DFT results

OH-terminated amorphous Al<sub>2</sub>O<sub>3</sub> (7.2 OH nm⁻²), surface O atom (bonded to Al, and to N of the adsorbate; 0.6 Å below the adsorbate-free surface's top heavy atom) beside reacted NH (turned into NH2 (with H from the slab, on O)), coverage 0.90 × 10¹⁴ cm⁻² | r2SCAN on r2SCAN+rVV10 geometries (remark: one small patch, and a learned potential made the glass; the surface is metastable, as it has a lower form; other products may be lower) | O Bader charge (ground state): -0.96 e | Bader charge of O with the core hole (hole charge included): -0.51 e
(101)-oriented α-cristobalite SiO<sub>2</sub> with a single-silanol surface concentration of 4.9 × 10¹⁴ cm⁻², surface O atom (bonded to Si, and to Hf of the adsorbate; 0.3 Å below the adsorbate-free surface's top heavy atom) beside the adsorbed product of the step O-Hf(OMe)3* + H2S → O-Hf(OMe)2(SH)* + MeOH (earlier: Hf(OMe)4 monomer binds at O-H and loses OMe as MeOH), coverage 0.61 × 10¹⁴ cm⁻² | r2SCAN on r2SCAN+rVV10 geometries (remark: the product may have lower forms) | O Bader charge (ground state): -1.46 e | Bader charge of O with the core hole (hole charge included): -0.83 e
monoclinic HfO2(010) between Mo(110) electrodes with 5.6 more O per nm², O atom (bonded to 4 Hf at 2.12 to 2.40 Å; 2.2 Å from the defect's centre; 4.0 Å into the monoclinic HfO2(010) from the electrode's outer plane) at an O vacancy (1.9 Å into the monoclinic HfO2(010) from the electrode's outer plane) in a stack | r2SCAN (remark: one small model of the interface) | O Bader charge (ground state): -1.41 e | core-hole-induced increase in on-site electron occupation for bands within about 1 eV of E<sub>F</sub>: 0.00
hydroxylated monoclinic HfO<sub>2</sub>(-111) surface (2.3 terminal OH/nm², 2.3 bridging OH/nm²), O atom (in CH3O3S; bonded to S, and to Hf of the surface; one of 2 alike) of reacted MeSO3H (split into CH3O3S (on Hf) and H (on O)), coverage 0.76 × 10¹⁴ cm⁻² | r2SCAN on r2SCAN+rVV10 geometries (remark: other products may be lower) | O Bader charge (ground state): -1.36 e | Bader charge of O with the core hole (hole charge included): -0.78 e | gain in QTAIM electron population of the adsorbate due to the core hole (exaggerates the charge transfer): 0.17
monoclinic zirconia (P2<sub>1</sub>/c, monoclinic), silver substitutional on zirconium, charge -1, atom: O with 3 Zr at 2.05 to 2.18 Å, 3.0 Å from the defect | r2SCAN | net Bader charge on O in the ground state: -1.31 e | Δq<sub>Bader</sub>(O) relative to the pristine bulk: 0.05 e
Ru(0001), with a quarter layer of O in hcp hollows (2×2), O atom (bonded to O, and to Ru of the surface) of intact adsorbed O3, coverage 0.99 per nm² | r2SCAN on r2SCAN+rVV10 geometries (remark: at best metastable, as a reacted form is lower) | O Bader charge (ground state): -0.40 e | Bader charge of O with the core hole (hole charge included): -0.29 e | gain in QTAIM electron population of the adsorbate due to the core hole (exaggerates the charge transfer): 0.77
TiN(001)/m-ZrO<sub>2</sub>(010)/TiN(001) stack with 5.5 extra O atoms per nm², added O atom (bonded to 6 Ti at 2.16 to 2.27 Å; 4.3 Å into the electrode from the electrode's outer plane) at O on N's site (4.3 Å into the electrode from the electrode's outer plane) in a stack | r2SCAN (remark: one small model of the interface) | O Bader charge (ground state): -1.46 e
pristine (110) facet of rutile-type TiO<sub>2</sub>, surface O atom (bonded to 2 Ti, and to Hf of the adsorbate; level with the adsorbate-free surface's top heavy atom; one of 2 alike) beside the adsorbed product of the step Hf(NMe2)4 → Hf(NMe2)3* + NMe2*, coverage 0.87 × 10¹⁴ cm⁻² | r2SCAN on r2SCAN+rVV10 geometries (remark: the product may have lower forms) | O Bader charge (ground state): -1.21 e | Bader charge of O with the core hole (hole charge included): -0.78 e
clean Si(100)-p(2×2) with buckled dimers, O atom (in C6H15O3Si; bonded to C and Si; one of 2 alike) of reacted Si(OEt)4 (split into C6H15O3Si (on Si) and C2H5O (on Si)), coverage 0.85 × 10¹⁴ cm⁻² | r2SCAN on r2SCAN+rVV10 geometries (remark: other products may be lower) | O Bader charge (ground state): -1.40 e | Bader charge of O with the core hole (hole charge included): -0.80 e | gain in QTAIM electron population of the adsorbate due to the core hole (exaggerates the charge transfer): 0.25
amorphous InGaZnO4 with 6.9 OH per nm², O atom (bonded to H and C, and to Ga of the surface; donating an H bond to O) of intact adsorbed EtOH, coverage 0.86 per nm² | r2SCAN on r2SCAN+rVV10 geometries (remark: one small patch, and a learned potential made the glass; the surface is metastable, as it has a lower form) | O Bader charge (ground state): -1.26 e | Bader charge of O with the core hole (hole charge included): -0.77 e | gain in QTAIM electron population of the adsorbate due to the core hole (exaggerates the charge transfer): 0.21
bare Mo(110), O atom (bonded to C and Al, and to 2 Mo of the surface) of intact adsorbed AlMe2(OiPr), coverage 0.89 per nm² | r2SCAN on r2SCAN+rVV10 geometries (remark: at best metastable, as a reacted form is lower) | O Bader charge (ground state): -1.34 e | Bader charge of O with the core hole (hole charge included): -0.83 e | gain in QTAIM electron population of the adsorbate due to the core hole (exaggerates the charge transfer): 0.55
clean W(110), O atom (in CO; bonded to C, and to 2 W of the surface) of the adsorbed product of the step W(CO)6 → W(CO)5* + CO*, coverage 0.88 × 10¹⁴ cm⁻² | r2SCAN on r2SCAN+rVV10 geometries (remark: the product may have lower forms) | O Bader charge (ground state): -1.19 e | Bader charge of O with the core hole (hole charge included): -0.78 e | gain in QTAIM electron population of the adsorbate due to the core hole (exaggerates the charge transfer): 0.89